Computed values

r2SCAN+rVV10 gives Fm-3m Au(111) on F-43m ZnSe(111)B, fit 4 (remark: this method failed a lab check: work of separation) a W$_{sep}$ of 1.07 J/m^2.
r2SCAN+rVV10 predicts that rock-salt LiF(100) on cubic SrZrO$_3$(100), coincidence cell 3 has a W$_{sep}$ of 0.655 J/m^2, a shortest interatomic distance across the interface of 1.94 angstrom and an interface dipole of 0.817 eV.
r2SCAN+rVV10 gives Sr(001) in contact with La$_2$O$_3$(0001) (remark: this method failed a lab check: a work of adhesion's change between two substrates) a W$_{sep}$ of 0.640 J/m^2, an adhesion work (no more than twice the surface energy of the metal) of 0.645 J/m^2 and an angle of contact of 57.3 degrees.
r2SCAN with HSE06 band edges gives a ZrSi$_2$ contact on GaP(110) (remark: this method failed a lab check: a barrier's change between two contacts on one III–V crystal; this method failed a lab check: a barrier's change between two nitrides or other such compounds on Si or Ge) a barrier height Φ$_{Bn}$ of 1.17 eV and a barrier height Φ$_{Bp}$ of 1.06 eV.
r2SCAN+rVV10 with HSE06 band edges predicts that the cubic RbF(100)/rhombohedral RbPrSe$_2$(10$\bar{1}$4) interface, coincidence cell 2 (remark: 4f levels left out) has a VBO (RbF relative to RbPrSe$_2$) of -4.65 eV and a CBO (RbF relative to RbPrSe$_2$) of 0.574 eV.
r2SCAN+rVV10 predicts that rhombohedral Ni$_3$C(01$\bar{1}$2) on tetragonal SrWO$_4$(101) (remark: this method failed a lab check: work of separation) has a W$_{sep}$ of 1.02 J/m^2.
r2SCAN+rVV10 predicts that cubic SrPd$_2$(110) on orthorhombic CaZrO$_3$(100) has a shortest interatomic distance across the interface of 2.37 angstrom and an interface dipole of 0.387 eV.
r2SCAN+rVV10 gives I4/mmm MoSi2(001) on P42/mnm GeO2(100) a shortest interatomic distance across the interface of 1.62 angstrom and an interface dipole of -1.31 eV.
r2SCAN+rVV10 with HSE06 band edges predicts that the tetragonal BiOCl(001)/PuBr3-type DyCl$_3$(001) interface (remark: 4f levels left out) has a VBO (BiOCl relative to DyCl$_3$) of 0.511 eV and a CBO (BiOCl relative to DyCl$_3$) of -0.911 eV.
r2SCAN gives the Ca$_3$Pt/HfSiO$_4$ interface (remark: a learned potential made the glass) a work function of the metal surface exposed by separating the interface of 2.73 eV.
r2SCAN+rVV10 with HSE06 band edges predicts that Nb(110) in contact with MgO(001) has a barrier height Φ$_{Bn}$ of 2.63 eV.
r2SCAN+rVV10 with HSE06 band edges predicts that Fe(110) in contact with MgO(001) has a barrier height Φ$_{Bn}$ of 3.23 eV. When Fe on MgO is measured, the Schottky barrier for electrons is 3.83 eV (from measured valence offset and MgO gap 7.83 eV, XPS core-level).